{"formula": "tetragonal BeN2OSr3", "sg": "P4/mmm", "xc": "MACE-MPA-0 (machine-learned potential)", "remark": "without LO-TO splitting", "top optical phonon [cm-1]": 1218}
{"formula": "TaRe2MoP4", "sg": "P3m1", "xc": "DFT-PBEsol", "energy of formation [eV/atom]": -0.5}
{"formula": "LaCr2Si2C", "sg": "P4/mmm", "case": "-1% uniaxial strain along [001]", "xc": "SevenNet-0 (machine-learned potential)", "energy relative to the unstrained cell [meV/atom]": 0.696, "uniaxial stress, positive in tension [GPa]": -1.519}
{"formula": "tetragonal Pd2Ta5", "sg": "I4/mmm", "xc": "DFT-PBEsol", "theoretical band gap [eV]": 0.0}
{"formula": "trigonal MoSe3TeZr", "sg": "P3m1", "case": "(0001) plane strained biaxially by +0.5%", "xc": "DFT (LDA)", "theoretical band gap [eV]": 0.0}
{"formula": "monoclinic AgAu4Hf", "sg": "C2/m", "xc": "DFT-r2SCAN", "energy of formation [eV/atom]": -0.3}
{"formula": "half-Heusler ZrNiGe", "sg": "F-43m", "case": "+3% biaxial strain in the (001) plane, other dimensions held", "xc": "DFT (LDA)", "energy relative to the unstrained cell [meV/atom]": 31.11, "mean in-plane stress, positive in tension [GPa]": 9.969}
{"formula": "Ir2CuZn", "sg": "P4mm", "case": "-1.5% uniaxial strain along [100]", "xc": "DFT-HSE06", "volume [Å³/atom]": 14}
{"formula": "tetragonal ordered Cs0.5K0.5CdCl2Br", "sg": "I4/mmm", "xc": "DFT-r2SCAN", "remark": "doubtful: the cell and its end members may not have kept one structure", "energy of mixing from CsCdCl2Br and KCdCl2Br in the P4/mmm structure [meV/atom]": 1.237}
{"formula": "Rb2BiSbO4", "sg": "C2", "case": "+1.5% uniaxial strain along [100]", "xc": "vdW-DF-cx", "remark": "doubtful: it relaxed to a cell whose proportions differ from the given one's by over 8%", "theoretical band gap [eV]": 1.7}
{"formula": "tetragonal AsBiIn2", "sg": "I-42d", "xc": "DFT-PBEsol", "volume [Å³/atom]": 33}
{"formula": "cubic TiV3", "sg": "Fm-3m", "xc": "OFR2", "volume [Å³/atom]": 14}